Simulation summary

compound	space group	method	remark	maximum zone-center phonon frequency (no LO-TO splitting) [cm^-1]
tetragonal Al1 O3 Sc1	I4/mcm	SevenNet-l3i5 (machine-learned potential)	without LO-TO splitting	857